{"formula": "Nb2PtSi2", "sg": "Immm", "xc": "DFT-PBEsol", "calculated band gap [eV]": 0.00}
{"formula": "As4SeS3Br4", "sg": "Cm", "xc": "DFT (LDA)", "electron effective mass [m_e]": 0.24}
{"formula": "Ta2NbCo6Cu3", "sg": "Immm", "xc": "DFT-r2SCAN", "volume [Å³/atom]": 12.1}
{"formula": "PbHgZn2S4", "sg": "R3m", "case": "on the lattice of CdHgZn2S4", "xc": "TASK", "calculated band gap [eV]": 2.16}
{"formula": "Nb4Si3GeSe4", "sg": "I-42m", "xc": "DFT-r2SCAN", "remark": "doubtful: it includes the strain energy of another functional's geometry", "formation energy [eV/atom]": -0.70}
{"formula": "Ba2ScBiO6", "sg": "R-3", "xc": "DFT-r2SCAN", "remark": "doubtful; without LO-TO splitting", "highest zone-center phonon [cm-1]": 713}
{"formula": "InGa2Al2As5", "sg": "I-4m2", "xc": "GFN1-xTB (tight binding)", "shear modulus (Hill average) [GPa]": 23.27, "Young's modulus (Hill average) [GPa]": 61.95, "elastic constant C11 [GPa]": 97.88, "elastic constant C12 [GPa]": 35.97, "elastic constant C13 [GPa]": 51.36, "elastic constant C33 [GPa]": 77.79}
{"formula": "YInGa2N4", "sg": "P3m1", "xc": "DD-PBE0", "calculated smallest direct gap [eV]": 1.845}